Computed values

Within DFT (r2SCAN), the neutral cadmium vacancy (site 6 of 8) in Cd4SeTe3 (space group No. 6) (32-atom host supercell) is found to have a theoretical largest eigenvalue gap in the neighborhood of the Fermi level of 1.002 eV and a theoretical energy gap between occupied and unoccupied states of 0.000 eV.

Within hybrid DFT (HSE06), Lu4Zr3O12 (space group P1) is found to have a formation energy per atom of -3.67 eV atom⁻¹.

Within r2SCAN+SOC, InCuPd2 (space group No. 139) is found to have a density of electronic states g(E) within roughly 0.4 eV on either side of the Fermi level of 0.268 states/eV per atom.

Within DFT (PBEsol), a silicon substitutional on aluminum in AlCuNi2 (space group No. 166) (doped with 25% silicon) (remark: doubtful) is found to have a total spin magnetic moment of the cell of 1.127 μB and a largest atomic spin magnetic moment of 0.287 μB.